DFT results

Sc4RhCu2Ag intermetallic (R-3m)
functional: r²SCAN
mean Bader charge (Sc): 1.53 e
mean Bader charge (Rh): -2.14 e
mean Bader charge (Cu): -1.23 e
mean Bader charge (Ag): -1.52 e

europium yttrium tantalum oxide Eu2YTaO6 (P21/c)
functional: r²SCAN
mean Bader charge (Eu): 1.62 e
mean Bader charge (Y): 2.19 e
mean Bader charge (Ta): 2.95 e
mean Bader charge (O): -1.40 e

barium bismuth iridium oxide Ba2BiIrO6 (P-1)
functional: r²SCAN
mean Bader charge (Ba): 1.59 e
mean Bader charge (Bi): 2.00 e
mean Bader charge (Ir): 2.01 e
mean Bader charge (O): -1.20 e

LaScAu4Zn2 intermetallic (R-3m)
functional: r²SCAN
mean Bader charge (La): 1.67 e
mean Bader charge (Sc): 1.67 e
mean Bader charge (Au): -1.02 e
mean Bader charge (Zn): 0.38 e

Hf2ZnAl intermetallic (Amm2)
functional: r²SCAN
mean Bader charge (Hf): 0.95 e
mean Bader charge (Zn): -1.50 e
mean Bader charge (Al): -0.40 e

strontium calcium nickel germanide SrCaNi4Ge2 (P-6m2)
functional: r²SCAN
mean Bader charge (Sr): 1.34 e
mean Bader charge (Ca): 1.40 e
mean Bader charge (Ni): -0.47 e
mean Bader charge (Ge): -0.43 e

europium indium antimonide Eu5In2Sb6 (Pbam)
functional: r2SCAN+rVV10
mean Bader charge (Eu): 1.33 e
mean Bader charge (In): 0.29 e
mean Bader charge (Sb): -1.20 e

niobium iridium germanide NbIrGe (Pnma)
functional: r²SCAN
mean Bader charge (Nb): 1.29 e
mean Bader charge (Ir): -1.15 e
mean Bader charge (Ge): -0.15 e

AsBaF5 (P-1)
functional: r²SCAN
mean Bader charge (Ba): 1.75 e
mean Bader charge (As): 2.07 e
mean Bader charge (F): -0.77 e

CGa2NSc6 (Fm-3m)
functional: r²SCAN
mean Bader charge (Sc): 1.52 e
mean Bader charge (Ga): -2.33 e
mean Bader charge (C): -2.39 e
mean Bader charge (N): -2.06 e

Sr5Ca2 (C2/m)
functional: r²SCAN
mean Bader charge (Sr): 0.47 e
mean Bader charge (Ca): -1.16 e

Am2AtBr3 (P63mc)
functional: r2SCAN+rVV10
mean Bader charge (Am): 1.44 e
mean Bader charge (At): -0.64 e
mean Bader charge (Br): -0.75 e

Rb3AuO (P63/mmc)
functional: r2SCAN+rVV10
mean Bader charge (Rb): 0.75 e
mean Bader charge (Au): -0.84 e
mean Bader charge (O): -1.42 e

SrLaTe2 (R-3m)
functional: r2SCAN+rVV10
mean Bader charge (Sr): 1.42 e
mean Bader charge (La): 1.56 e
mean Bader charge (Te): -1.49 e

Ca3Pd2Pt intermetallic (Cmmm)
functional: r²SCAN
mean Bader charge (Ca): 1.35 e
mean Bader charge (Pd): -1.23 e
mean Bader charge (Pt): -1.58 e

radium silver americium telluride RaAgAmTe3 (Cmcm)
functional: r2SCAN+rVV10
mean Bader charge (Ag): 0.02 e
mean Bader charge (Ra): 1.45 e
mean Bader charge (Am): 1.47 e
mean Bader charge (Te): -0.98 e

HfNi6Al6 intermetallic (Immm)
functional: r²SCAN
mean Bader charge (Hf): 1.44 e
mean Bader charge (Ni): -1.60 e
mean Bader charge (Al): 1.36 e

barium yttrium aluminum telluride BaYAlTe4 (P21/m)
functional: r2SCAN+rVV10
mean Bader charge (Ba): 1.45 e
mean Bader charge (Y): 1.89 e
mean Bader charge (Al): 2.04 e
mean Bader charge (Te): -1.34 e

barium gallium titanium sulfide Ba2GaTiS5 (Cmc21)
functional: r2SCAN+rVV10
mean Bader charge (Ba): 1.48 e
mean Bader charge (Ga): 1.29 e
mean Bader charge (Ti): 1.70 e
mean Bader charge (S): -1.19 e

HfRu3Ga2 intermetallic (P-3m1)
functional: r²SCAN
mean Bader charge (Hf): 1.65 e
mean Bader charge (Ru): -0.78 e
mean Bader charge (Ga): 0.34 e

CsGeKTe3 (P-1)
functional: r2SCAN+rVV10
mean Bader charge (Cs): 0.78 e
mean Bader charge (K): 0.81 e
mean Bader charge (Ge): 0.47 e
mean Bader charge (Te): -0.69 e

Ra2TeSe (R-3m)
functional: r2SCAN+rVV10
mean Bader charge (Ra): 1.46 e
mean Bader charge (Te): -1.43 e
mean Bader charge (Se): -1.48 e

BaAg3In2 intermetallic (Cmcm)
functional: r²SCAN
mean Bader charge (Ba): 1.31 e
mean Bader charge (Ag): -0.49 e
mean Bader charge (In): 0.08 e

CoCu2GeSe4 (Pmn21)
functional: r²SCAN
mean Bader charge (Cu): 0.43 e
mean Bader charge (Co): 0.78 e
mean Bader charge (Ge): 0.96 e
mean Bader charge (Se): -0.65 e

rubidium cerium manganese selenide RbCeMnSe3 (Cmcm)
functional: r2SCAN+rVV10
mean Bader charge (Rb): 0.82 e
mean Bader charge (Ce): 1.79 e
mean Bader charge (Mn): 1.02 e
mean Bader charge (Se): -1.21 e

C16H14FeN5O3S (P-1)
functional: r2SCAN+rVV10
mean Bader charge (Fe): 1.25 e
mean Bader charge (C): 0.21 e
mean Bader charge (O): -0.71 e
mean Bader charge (N): -0.81 e
mean Bader charge (H): 0.14 e
mean Bader charge (S): -0.35 e

C16H15BrN2O (P-1)
functional: r2SCAN+rVV10
mean Bader charge (C): 0.16 e
mean Bader charge (H): 0.08 e
mean Bader charge (O): -1.26 e
mean Bader charge (N): -1.26 e
mean Bader charge (Br): -0.10 e

C5H6N2O5 (P-1)
functional: r2SCAN+rVV10
mean Bader charge (C): 1.15 e
mean Bader charge (H): 0.53 e
mean Bader charge (O): -1.25 e
mean Bader charge (N): -1.34 e

V3WMo intermetallic (C2/m)
functional: r²SCAN
mean Bader charge (V): 0.54 e
mean Bader charge (W): -0.96 e
mean Bader charge (Mo): -0.66 e

rubidium lead fluoride Rb3PbF7 (Cm)
functional: r²SCAN
mean Bader charge (Rb): 0.92 e
mean Bader charge (Pb): 2.49 e
mean Bader charge (F): -0.75 e

NiRh3 intermetallic (P4/mmm)
functional: r²SCAN
mean Bader charge (Ni): 0.19 e
mean Bader charge (Rh): -0.06 e

potassium indium telluride KInTe2 (I4/mcm)
functional: r2SCAN+rVV10
mean Bader charge (K): 0.80 e
mean Bader charge (In): 0.83 e
mean Bader charge (Te): -0.81 e